Calculated properties

Formula & Symmetry & Case & Functional & Remark & Surface energy relative to the bulk and H2 molecules [J/m²] \\
\hline
GeSi & Iba2 & (100) slab, 10.2 Å layer with hydrogen surface passivation & MACE-MPA-0 (machine-learned potential) & - & 0.089 \\
α-tin & - & (111) slab, 3.8 Å layer with hydrogen surface passivation & PBEsol & - & 0.357 \\
GeSi5 & P3m1 & (11-20) slab, 7.8 Å layer with hydrogen surface passivation & PBE & - & 0.158 \\
GeSiSn & C2/m & (001) slab, 16.0 Å layer with hydrogen surface passivation & PBE+D3(BJ) & doubtful: it includes the strain energy of another functional's geometry & 0.754 \\
R8 germanium & - & (11-20) slab, 7.4 Å layer with hydrogen surface passivation & PBE & doubtful: it includes the strain energy of another functional's geometry & 0.300 \\
Si3Sn & Pmma & (100) slab, 4.0 Å layer with hydrogen surface passivation & PBE & - & 0.152 \\
GeSiSn2 & R3m & (11-20) slab, 4.3 Å layer with hydrogen surface passivation & PBEsol & - & 0.354 \\
SnGe & P63mc & (10-10) surface, 11.1 Å film, hydrogen-capped & PET-OMat-S (machine-learned potential) & - & 0.309 \\